DFT results

According to LC-ωPBE, a dangling bond of Si3≡Si• type near the Si(001)/SiO2 interface (model 3) (0.8 Å into the Si from interface 2, total charge 0, reaction: Si• + HF → Si-F + H) (remark: one path at one site in one model; the released atom ends up bonded, not free; the products have a lower arrangement; not checked against measurements) has a final-state energy, EFS, with the bare neutral dangling bond and HF in the gas phase as the energy zero of -0.15 eV.